First-principles data

Crystal & Space group & Case & Theory & Transition level above valence band (0/-2) [eV] & Transition level below conduction band (0/-2) [eV] \\
\hline
Ba1 La2 O5 Zn1 & I4/mcm, no. 140 & v_Zn center & DD-RSH-CAM & 1.94 & 3.85 \\